{"formula": "Ga2AlBSb4", "sg": "P3m1", "xc": "DFT (PBEsol)", "bulk modulus [GPa]": 59}
{"formula": "SnIn2Si3O11", "sg": "P1", "xc": "rVV10", "bulk modulus [GPa]": 57}